First-principles data

RPBE gives an indium dopant on a tungsten site (site 1 of 2) in trigonal WMoN2 [P3m1] (substituted fraction x = 1/8) a DOS within ~0.4 eV of E_F of 0.358 states/eV per atom.

DFT (PBE) gives a neutral oxygen vacancy (next to 2 Ir and 1 Ti) in orthorhombic IrTiO4 [Cmmm] (24-atom supercell) a DOS within ~0.4 eV of E_F of 0.443 states/eV per atom.